Simulation summary

Ti2Pt2S7Se (Cm), on the lattice of Sn2Pt2S7Se by PBEsol (remark: doubtful) => hole effective mass mh* harmonically averaged over directions 1.130 m_0
InGaPAs (P3m1, No. 156), 1 GPa by PET-OMAD-S (machine-learned potential) (remark: without LO-TO splitting) => maximum zone-center phonon frequency (no LO-TO splitting) 317 cm⁻¹